DFT results

Zr3Ni2Si4 (C2/m), W substituting for Zr (13-fold site), 1 in 9 by DFT-PBEsol => density of states within about 0.4 eV of the Fermi level 0.402 states/eV per atom
AlAg₂Y₃ (P4/mmm) by DFT-r2SCAN => density of states within about 0.2 eV of the Fermi level 0.542 states/eV per atom
NiIr (I4₁/amd), (001) surface, 5.6 Å thick by DFT-r2SCAN => work function 5.36 eV
Mn₂SCl₂ (C2/m) by DSH => theoretical widest gap near the Fermi level 5.176 eV, theoretical gap between filled and empty levels 5.176 eV, largest spin moment on one atom 4.648 μB
scheelite-type VYO₄ (I4₁/a), neutral antisite vanadium on the yttrium sublattice, supercell of 24 atoms by DFT-r2SCAN (remark: doubtful: differences from other cells or methods may come from unequal k-meshes, smearings or other settings) => largest spin moment on one atom 1.601 μB
Al₄Pt₃Sr₂Ge (P4̄m2), substitutional lead impurity at the germanium site, on 1 of 4 sublattice sites by DFT-PBEsol => substitution energy 0.92 eV
SnPb₂CaS₄ (P2/m) by DFT-HSE06 (remark: doubtful) => electron effective mass 0.15 electron masses
Al₄CoTi, thin (010)-oriented layer, approximately 10 Å thick, indexed in the unit cell of the ordered structure by MVS => density of states within about 0.2 eV of the Fermi level 0.606 states/eV per atom
Bi₂Te₂Se (P2₁/m), (010) surface, 8.7 Å thick by DFT-HSE06 => mean distance to the nearest neighbour 2.806 Å, shortest distance between two atoms 2.651 Å
Au₈Pt₄Ca (C2/m) by vdW-DF-cx => density of states within about 0.4 eV of the Fermi level 0.477 states/eV per atom
Sn₃Co₂La₉ (P3̄m1), neutral tin vacancy defect (site 1 of 2), supercell of 28 atoms by DFT-HSE06 => density of states within about 0.4 eV of the Fermi level 0.825 states/eV per atom
InAgTeSe (I2₁2₁2₁) by DFT-r2SCAN => elastic Debye temperature 165.0 K
CaCu5-type Pt₅Sr, neutral platinum vacancy defect (6-fold site), supercell of 36 atoms by DFT-PBEsol => density of states within about 0.4 eV of the Fermi level 0.706 states/eV per atom
ordered W₀.₅Mo₀.₅Ge₂ (Cmmm), (010) surface, 16.4 Å thick by DFT-r2SCAN => surface energy 1.61 J/m²
Cu₂AgLa₈ (C2/m), (110) surface, 9.9 Å thick by DFT-r2SCAN => theoretical band gap 0.00 eV
Pd₃AgPt₈Ge₄ (Cm) by PET-OMAD-S (machine-learned potential) => formation energy -0.35 eV per atom